DFT results

zincblende silicon carbide, Ag replacing Si, net spin 2 μB at charge -1 and 1 μB at charge -2 / DD-r2SCAN (remark: the spin is unsure) / mass-weighted structural difference ΔQ = (Σ mi ΔR_i²)^½ between charge states -1 and -2: 0.71 amu^½ Å / maximum ionic displacement between the -1 and -2 charge states: 0.04 Å